DFT results

Q: What does r²SCAN+rVV10 give for triclinic C₁₆H₁₄N₂O₃ [P-1, no. 2]?
A: The carbon 2p occupation number per atom is 2.7, the barycentre of the filled part of the C 2p band referenced to the valence band edge Ev is -5.10 eV, the hydrogen 1s occupation number per atom is 0.7, the barycentre of the filled part of the H 1s band referenced to the valence band edge Ev is -5.88 eV, the oxygen 2p occupation number per atom is 4.5 and the barycentre of the filled part of the O 2p band referenced to the valence band edge Ev is -4.21 eV.

Task: estimate the r²SCAN+rVV10 result for monoclinic Na₂MnThSe₄ [P2/m, no. 10].
Answer: effective mass of electrons in the [101] direction 0.58 m_0, electron effective mass along b 0.61 m_0 and electron m* at 2° relative to [10−1] 6.0 m_0

Task: estimate the DFT (r2SCAN) result for tetragonal Sr₂ScPd₄Sb₃ [P-4m2, no. 115].
Answer: distance between the nearest palladium and antimony atoms 2.65 angstrom, distance between the nearest scandium and palladium atoms 2.73 angstrom and distance between the nearest strontium and antimony atoms 3.40 angstrom

Q: What does r²SCAN+rVV10 give for tetragonal RaAu₂F₁₂ [P-4m2, no. 115]?
A: The effective mass of holes in the a–b plane is 3.2 m_0 and the hole effective mass along the c axis is 7.1 m_0.